When a Ga atom (bonded to 4 O and 1 H; to 5 O without the defect; 2.13 Å from the defect) at an O vacancy holding two H (charge 0; as two H on metals; the missing O was bonded to 3 Ga; nearest metals Ga at 1.8 Å, Ga at 2.1 Å, Ga at 2.2 Å, Ga at 3.1 Å and Zn at 3.4 Å) in Ga-Zn-O in the amorphous phase (Ga:Zn at. ratio 5:1) is calculated with LAK on r2SCAN geometries (remark: such values missed their lab check; a learned potential made the glass), the NQCC C_Q for Ga-71 is 30.9 MHz.

We ran HISS on substitutional N on an O site with added H near the amorphous Al₂O₃/amorphous InGaZnO₄ interface (depth in a-Al₂O₃ = 2.7 Å, relative to interface 1) (remark: one site in one model; includes a wider rearrangement of the stack; an unsure charge correction; its depth differs with its charge; the passivant doesn't stay bonded at the defect; not checked against measurements) and found that its binding energy with respect to atomic H (positive = exothermic binding), q = +4 → +4 is 2.94 eV.

We ran r2SCAN ΔSCF on HSE06 geometries on an added O atom (bonded to 2 Si at 1.59 to 1.65 Å with an angle of 120°; 0.5 Å into the Si from the interface) at interstitial O (charge 0; 0.5 Å into the Si from the interface) in a stack of Si₄O₅N₂/Si(001) interface (remark: atoms' shifts narrowly missed their lab check; one small model of the interface; includes this model's interface dipole) and found that its core-level shift (CLS) of O 1s from its mean binding energy inside the pristine (defect-free) amorphous Si₄O₅N₂ is -0.85 eV.

We ran DFT-HSE06 on Y on Hf's site next to Y on Hf's site in monoclinic HfO2 in P21/c (charge -1, spin 1/2, about C1 symmetry, nucleus: Y with 7 O at 2.17 to 2.31 Å, part of the defect, 2.26 Å from the atom with the most spin) (remark: a lower, rearranged state exists; the isotropic part lacks core polarization) and found that its yttrium-89 principal hyperfine coupling closest to zero is 3.40 MHz, its ⁸⁹Y hyperfine A-tensor eigenvalue of second-largest magnitude is 4.09 MHz and its ⁸⁹Y principal hyperfine coupling constant (largest in magnitude) is 4.49 MHz.